DFT results

ZnCN2 (R-3m) (+2% uniaxial strain along [1-100], other dimensions held) was studied in rev-vdW-DF2, where its energy difference ΔE with respect to the unstrained lattice equals 1.880 meV atom⁻¹ and its uniaxial normal stress (compression negative) equals 2.863 GPa.

Within PET-OMat-S (machine-learned potential), monoclinic Al3S4 (No. 12) is found to have a ΔEf of -0.91 eV per atom.